Simulation summary

We ran a hydrogen-like model (on r²SCAN+rVV10's band mass) on a beryllium interstitial defect in tetragonal F1 Sb1 Se2 Sr1 in P4/nmm, No. 129 (remark: a hydrogen-like estimate) and found that its donor depth below Ec is 0.00 eV and its depth ΔE of the deepest defect level from the closer of Ec and Ev is 0.00 eV. We ran r2SCAN on the (111) face of cubic Cs16 F15 Se1 in Fm3̄m, No. 225 and found that its γ_surf is 0.10 J/m^2. When CuFeO3 in R-3 is calculated with HSE06, the calculated Eg^dir is 1.88 eV, the mass density is 5.74 g/cm³ and the E_hull (compound itself excluded from the hull) is 155 meV per atom. When a neutral missing oxygen atom in monoclinic Al1 Ga2 In1 O6 in Cm, No. 8 is calculated with r2SCAN, the change in total supercell magnetisation on introducing a vacancy is 0.00 Bohr magnetons. When orthorhombic Ga2 Sc3 Tc1 in Cmmm, No. 65 is calculated with r2SCAN, the bulk modulus B0 is 101 GPa. We ran r2SCAN on trigonal As2 Mg2 Sr1 in P3̄m1, No. 164 and found that its hole effective mass in the heaviest direction is 0.69 m_0, its vertical energy spacing from the valence band edge to the next band below is 0.00 eV, its smallest separation ΔE_min to the next band for near-edge hole states is 0.00 eV and its magnitude of the exchange splitting of the valence band edge is 0.00 eV. We ran r2SCAN on orthorhombic strontium uranate and found that its mass density is 7.22 g/cm³, its E_hull (compound itself excluded from the hull) is 19 meV per atom and its cohesive energy of the solid is 6.54 eV per atom. We ran r2SCAN on triclinic Al1 Ge3 Mo2 in P1, No. 1 and found that its atomic volume is 14.9 Å³/atom. We ran HSE06 on orthorhombic Ba4 Lu6 O13 in Iba2, No. 45 and found that its calculated Eg^dir is 3.79 eV and its bandgap calculated with spin–orbit coupling (SOC) is 3.71 eV. We ran r²SCAN+rVV10 on the (102) face of orthorhombic Cu2 Mn1 Te3 in Pmmn, No. 59 and found that its γ_surf is 0.32 J/m^2. When MnGe2Se4 in R-3m is calculated with r²SCAN+U+rVV10, the total magnetic moment per atom is 0.00 μ_B/atom. We ran DD-r²SCANH with spin-orbit coupling on BaVN2 in Cmce and found that its bandgap difference (lowest direct − fundamental, DD-r2SCANH) is 0.18 eV.